DFT results

| compound | case | functional | remark | result |
|---|---|---|---|---|
| clean Si(001)-2×1 at an in-plane strain of −3.0% | neutral Sn atom on Si's site, 2.22 nm² slab cell | rev-vdW-DF2//r²SCAN+rVV10 | r2SCAN+rVV10 missed its lab check | segregation energy from the ninth to the top atomic layer, negative if favourable -1.25 eV; E(layer 2) − E(layer 9) -0.40 eV; segregation energy from the ninth to the third atomic layer (between the dimer rows), negative if favourable -0.32 eV; third-layer segregation energy under a dimer row, referenced to the ninth layer, negative if favourable -0.26 eV; segregation energy from layer 9 to layer 4 (between dimer rows), negative if favorable -0.24 eV; segregation energy from the ninth to the fourth atomic layer (under a dimer row), negative if favourable 0.06 eV |
| clean Si(001)-2×1 at an in-plane strain of +3.0% | neutral Ge atom on Si's site, 2.51 nm² slab cell | r²SCAN+rVV10 | this method missed its lab check | segregation energy from the ninth to the top atomic layer, negative if favourable -0.29 eV; E(layer 2) − E(layer 9) -0.01 eV; segregation energy from the ninth to the third atomic layer (between the dimer rows), negative if favourable -0.05 eV; third-layer segregation energy under a dimer row, referenced to the ninth layer, negative if favourable 0.05 eV; segregation energy from layer 9 to layer 4 (between dimer rows), negative if favorable -0.04 eV; segregation energy from the ninth to the fourth atomic layer (under a dimer row), negative if favourable 0.02 eV |
| Si(001)-(2×1)-H surface with the in-plane lattice strained −1.5% from its unstrained value | neutral As atom on Si's site, 2.29 nm² slab cell | rev-vdW-DF2//r²SCAN+rVV10 | r2SCAN+rVV10 missed its lab check | segregation energy from the ninth to the top atomic layer, negative if favourable 0.41 eV; E(layer 2) − E(layer 9) 0.03 eV; segregation energy from the ninth to the third atomic layer (between the dimer rows), negative if favourable 0.15 eV; third-layer segregation energy under a dimer row, referenced to the ninth layer, negative if favourable -0.01 eV; segregation energy from layer 9 to layer 4 (between dimer rows), negative if favorable 0.08 eV; segregation energy from the ninth to the fourth atomic layer (under a dimer row), negative if favourable 0.01 eV |
| clean Si(001)-2×1 at an in-plane strain of −1.5% | neutral Ga atom on Si's site, 2.29 nm² slab cell | RPBE//r²SCAN+rVV10 | r2SCAN+rVV10 missed its lab check; may include the trapping of the dopant's carrier | segregation energy from the ninth to the top atomic layer, negative if favourable -0.97 eV; E(layer 2) − E(layer 9) -0.34 eV; segregation energy from the ninth to the third atomic layer (between the dimer rows), negative if favourable -0.18 eV; third-layer segregation energy under a dimer row, referenced to the ninth layer, negative if favourable -0.41 eV; E_seg, 9th → 6th layer (negative if favorable) -0.01 eV |
| clean Si(001)-2×1, strained by +1.5% in its plane | neutral C atom on Si's site, periodic cell with a 2.44 nm² cross section | HSE06-D3(BJ)//r²SCAN+rVV10 | r2SCAN+rVV10 missed its lab check | segregation energy from the ninth atomic layer to the top atomic layer (negative if favourable) -0.95 eV; segregation energy from the ninth atomic layer to the second atomic layer (negative if favourable) -0.12 eV; segregation energy from the ninth atomic layer to the third atomic layer (between the dimer rows) (negative if favourable) 0.51 eV; segregation energy from the ninth atomic layer to the third atomic layer (under a dimer row) (negative if favourable) -0.62 eV; segregation energy from the ninth atomic layer to the fourth atomic layer (between the dimer rows) (negative if favourable) 0.36 eV; segregation energy from the ninth atomic layer to the fourth atomic layer (under a dimer row) (negative if favourable) -0.71 eV |
| clean Ge(001)-2×1 at an in-plane strain of −3.0% | neutral B atom on Ge's site, 1.20 nm² slab cell | HSE06-D3(BJ)//r²SCAN+rVV10 | r2SCAN+rVV10 missed its lab check | segregation energy from the ninth to the top atomic layer, negative if favourable 0.63 eV; E(layer 2) − E(layer 9) 0.32 eV; segregation energy from the ninth to the third atomic layer (between the dimer rows), negative if favourable 0.26 eV; third-layer segregation energy under a dimer row, referenced to the ninth layer, negative if favourable 0.06 eV; segregation energy from layer 9 to layer 4 (between dimer rows), negative if favorable 0.19 eV; segregation energy from the ninth to the fourth atomic layer (under a dimer row), negative if favourable -0.19 eV |
| H-covered Si(001)-2×1, strained by +3.0% in its plane | neutral In atom on Si's site, 2.51 nm² cell | HSE06-D3(BJ)//r²SCAN+rVV10 | r2SCAN+rVV10 missed its lab check; its electronic state is in doubt | segregation energy from the ninth to the top atomic layer, negative if favourable 0.15 eV; segregation energy from the ninth to the third atomic layer (between the dimer rows), negative if favourable -0.28 eV; segregation energy from layer 9 to layer 4 (between dimer rows), negative if favorable -0.13 eV |
| Si(001)-(2×1)-H surface with the in-plane lattice strained −3.0% from its unstrained value | neutral P atom on Si's site, 2.22 nm² slab cell | rev-vdW-DF2//r²SCAN+rVV10 | r2SCAN+rVV10 missed its lab check | segregation energy from the ninth to the top atomic layer, negative if favourable 0.30 eV; E(layer 2) − E(layer 9) -0.01 eV; segregation energy from the ninth to the third atomic layer (between the dimer rows), negative if favourable 0.25 eV; third-layer segregation energy under a dimer row, referenced to the ninth layer, negative if favourable -0.10 eV; segregation energy from layer 9 to layer 4 (between dimer rows), negative if favorable 0.15 eV; segregation energy from the ninth to the fourth atomic layer (under a dimer row), negative if favourable -0.07 eV |